Calculated properties

Calculations on Ga3PAsSb (Cm, no. 8) with SevenNet-0 (machine-learned potential) yield a bulk elastic modulus of 52 GPa. With EAM (force field), we obtain for Cu5Ag (P4/mmm, no. 123) a bulk elastic modulus of 142 GPa. With rVV10, we obtain for TiWS2Se2 (R3m, no. 160) a bulk elastic modulus of 49 GPa. Calculations on Pd3Pt3Ge2Si (P-6, no. 174) with PET-OMAD-S (machine-learned potential) yield a bulk elastic modulus of 189 GPa. Calculations on AgCu2Al2 (P3m1) with GGA-PBEsol yield a bulk elastic modulus of 118 GPa. With r²SCAN, we obtain for BaRhGa (P4/nmm) a bulk elastic modulus of 25 GPa. With GGA-PBEsol, we obtain for Ta2Zr2CN (P2/m, no. 10) a bulk elastic modulus of 197 GPa. Calculations on Sc3SiTe2 (Immm) with GGA-PBEsol yield a bulk elastic modulus of 73 GPa. With GGA-PBEsol, we obtain for MoVNb2 (F-43m, no. 216) a bulk elastic modulus of 208 GPa. Calculations on Hf2CuP3 (P-4m2, no. 115) with GGA-PBEsol yield a bulk elastic modulus of 145 GPa. With HSE, we obtain for PtNbSi2 (P4/nmm, no. 129) a bulk elastic modulus of 190 GPa. Calculations on K2Cd2STe2 (C2/m) with PET-OMAD-S (machine-learned potential) yield a bulk elastic modulus of 19 GPa. Calculations on HgRuSrH6 (R3m, no. 160) with GGA-PBEsol yield a bulk elastic modulus of 42 GPa. With HSE, we obtain for Fe5Ge (P-3m1, no. 164) a bulk elastic modulus of 148 GPa. With GGA-PBEsol, we obtain for InLa2BaN (P4/mmm, no. 123) a bulk elastic modulus of 57 GPa. With HSE, we obtain for Ga2AgSc (P4/mmm, no. 123) a bulk elastic modulus of 85 GPa. Calculations on CuAsS2 (Pnma, no. 62) with PET-MAD-S 1.6 (machine-learned potential) yield a bulk elastic modulus of 34 GPa. Calculations on WZrSe2Te2 (P2/m, no. 10) with rVV10 yield a bulk elastic modulus of 37 GPa. With GGA-PBEsol, we obtain for InSc6N7 (I4/mmm, no. 139) a bulk elastic modulus of 207 GPa. Calculations on Ni2PdIrGe2 (P4mm, no. 99) with MACE-MPA-0 (machine-learned potential) yield a bulk elastic modulus of 183 GPa. With PET-MAD-S 1.6 (machine-learned potential), we obtain for LuLaP2 (P4/mmm, no. 123) a bulk elastic modulus of 85 GPa. Calculations on Al2IrRh (Fm-3m, no. 225) with r²SCAN yield a bulk elastic modulus of 234 GPa. Calculations on MnSc2S2Se2 (P1) with SevenNet-l3i5 (machine-learned potential) yield a bulk elastic modulus of 25 GPa. Calculations on AuAgF6 (P312) with SevenNet-0 (machine-learned potential) yield a bulk elastic modulus of 28 GPa.